Simulation summary

## ordered W0.25Mo0.75Se2 [No. 187]
r²SCAN with spin-orbit coupling results
r2SCAN spin splitting at the valence band maximum: 0.000 meV
r²SCAN linear spin-splitting constant α_VBM: 0.00 eV Å
Rashba character of the spin texture around the valence band maximum in r²SCAN: 0.00 %
conduction-band-edge spin splitting calculated with r²SCAN: 17 meV
valley splitting Δv of the valence band edge at the r²SCAN level: 0.000 meV

## Zn3N2 [Ia-3]
DD-RSH-CAM with spin-orbit coupling results
calculated energy by which the lowest direct gap exceeds the band gap with the DD-RSH-CAM functional: 0.00 eV

## ordered Sr0.875Ca0.125CrO4 [No. 1]
r²SCAN results
formation energy from the elements: -2.54 eV atom⁻¹

## NiAl2 intermetallic [No. 225]
r²SCAN results
formation energy from the elements: -0.45 eV atom⁻¹

## CaVO2 (calcium vanadium oxide) [No. 166]
r²SCAN results
formation energy from the elements: -2.72 eV atom⁻¹

## Ba2ZnN2 (barium zinc nitride) [No. 139]
r²SCAN results
shear modulus of elasticity: 25 GPa
modulus of elasticity in tension: 65 GPa

## Re3Fe intermetallic [No. 139], (102) facet
r²SCAN results
electron work function: 4.46 eV

## Ba7Sb3O2 [No. 139], (001) facet
r²SCAN results
surface energy σ: 0.34 J/m2